{"compound": "ordered In0.25Ga0.75As", "space_group": "R3m, #160", "method": "LDA", "remark": "without LO-TO splitting", "highest optical phonon frequency at Γ [cm⁻¹]": 271}
{"compound": "rutile SnO2", "system": "strained +3.6% in shear between [001] and [110]", "method": "GGA-PBEsol", "remark": "without LO-TO splitting", "highest optical phonon frequency at Γ [cm⁻¹]": 734, "measured": "unstrained SnO2 (rutile, P42/mnm): highest zone-centre phonon 777 cm⁻¹ (single crystal, B2g mode)"}
{"compound": "Rb4TeSe", "space_group": "P4/mmm", "method": "vdW-DF-cx", "remark": "without LO-TO splitting", "highest optical phonon frequency at Γ [cm⁻¹]": 107}
{"compound": "LiAlSn2O6", "space_group": "R3, #146", "method": "rigid-ion Morse (force field)", "remark": "without LO-TO splitting", "highest optical phonon frequency at Γ [cm⁻¹]": 829}
{"compound": "Cu2SnBr6", "space_group": "R-3", "method": "r2SCAN+D3(BJ)", "remark": "without LO-TO splitting", "highest optical phonon frequency at Γ [cm⁻¹]": 209}
{"compound": "ordered SnZnSTe0.5Se0.5", "space_group": "Pm, #6", "method": "rVV10", "remark": "without LO-TO splitting", "highest optical phonon frequency at Γ [cm⁻¹]": 256}
{"compound": "MgB2GeN4", "space_group": "I-42m, #121", "method": "r²SCAN", "remark": "without LO-TO splitting", "highest optical phonon frequency at Γ [cm⁻¹]": 938}
{"compound": "two-layer pseudowollastonite (CaSiO3)", "space_group": "C2/c, #15", "system": "+2.4% strain applied along the [001] axis", "method": "GGA-PBEsol", "remark": "without LO-TO splitting", "highest optical phonon frequency at Γ [cm⁻¹]": 1132}
{"compound": "MgYAu4", "space_group": "F-43m, #216", "method": "PET-OMat-S (machine-learned potential)", "remark": "without LO-TO splitting", "highest optical phonon frequency at Γ [cm⁻¹]": 211}
{"compound": "CsYSe2", "space_group": "P-3m1, #164", "method": "r²SCAN", "remark": "without LO-TO splitting", "highest optical phonon frequency at Γ [cm⁻¹]": 207}
{"compound": "MgVGe", "space_group": "P4/nmm, #129", "system": "at 4 GPa", "method": "HSEsol", "remark": "without LO-TO splitting", "highest optical phonon frequency at Γ [cm⁻¹]": 322}
{"compound": "CsRbK2OI2", "space_group": "I4mm, #107", "method": "GGA-PBEsol", "remark": "without LO-TO splitting", "highest optical phonon frequency at Γ [cm⁻¹]": 263}